yttrium gold ruthenium oxide (YAuRu2O6) (P-1, triclinic) was studied in r2SCAN meta-GGA (remark: the magnetic order is undecided), where its largest atomic moment equals 1.35 μB, its magnetisation equals 0.00 T, its size of the spin polarisation at Fermi level equals 0.00 % and its lead of parallel spins over the best other order equals -28 meV per magnetic atom.
Within r2SCAN meta-GGA, Ta2MnCo5B2 (P4/mbm) is found to have a largest atomic moment of 3.30 μB, a magnetisation of 0.85 T, a size of the spin polarisation at Fermi level of 78 % and a lead of parallel spins over the best other order of 38 meV per magnetic atom.
Within r2SCAN+U, brannerite-type MnV2O6 (remark: the magnetic order is undecided) is found to have a largest atomic moment of 4.10 μB, a magnetisation of 0.57 T and a lead of parallel spins over the best other order of 0.0 meV per magnetic atom.
magnesium scandium titanium sulfide (Mg4Sc3Ti5S16) (R-3m, rhombohedral) was studied in r2SCAN meta-GGA (remark: the magnetic order is undecided), where its largest atomic moment equals 0.85 μB, its magnetisation equals 0.10 T, its size of the spin polarisation at Fermi level equals 100 % and its lead of parallel spins over the best other order equals 0.0 meV per magnetic atom.
Within r2SCAN meta-GGA, TiMoPt2 (Pmma) is found to have a largest atomic moment of 0.38 μB, a magnetisation of 0.00 T, a size of the spin polarisation at Fermi level of 0.00 % and a lead of parallel spins over the best other order of -17 meV per magnetic atom.
MnZn2 intermetallic (Fd-3m, cubic) was studied in r2SCAN meta-GGA, where its largest atomic moment equals 4.08 μB, its magnetisation equals 0.00 T, its size of the spin polarisation at Fermi level equals 0.00 % and its lead of parallel spins over the best other order equals -71 meV per magnetic atom.
Within r2SCAN+U, iron indium hafnium oxide (FeInHf2O6) (Pca2_1, orthorhombic) is found to have a largest atomic moment of 3.27 μB, a magnetisation of 0.00 T and a lead of parallel spins over the best other order of -76 meV per magnetic atom.
sodium manganese oxide (Na4MnO4) (P-1, triclinic) was studied in r2SCAN+U (remark: the magnetic order is undecided), where its largest atomic moment equals 2.38 μB, its magnetisation equals 0.29 T and its lead of parallel spins over the best other order equals 0.0 meV per magnetic atom.
CuFe2O4 (C2/m) was studied in r2SCAN+U, where its largest atomic moment equals 3.65 μB, its magnetisation equals 0.00 T and its lead of parallel spins over the best other order equals -186 meV per magnetic atom. As measured, CuFe2O4 (tetragonal spinel, I41/amd) has a saturation magnetisation of 0.17 T.
Within r2SCAN+rVV10, yttrium silver tantalum telluride (YAgTa2Te6) (P6_3/mcm, hexagonal) (remark: the magnetic order is undecided) is found to have a largest atomic moment of 0.69 μB, a magnetisation of 0.00 T, a size of the spin polarisation at Fermi level of 0.00 % and a lead of parallel spins over the best other order of -1 meV per magnetic atom.
Within r2SCAN+rVV10, GdZrO4 (C2/m) is found to have a largest atomic moment of 6.82 μB, a magnetisation of 0.00 T and a lead of parallel spins over the best other order of -2 meV per magnetic atom.
Within r2SCAN meta-GGA, InGeRuO6 (P-31c) is found to have a largest atomic moment of 1.51 μB, a magnetisation of 0.00 T and a lead of parallel spins over the best other order of -51 meV per magnetic atom.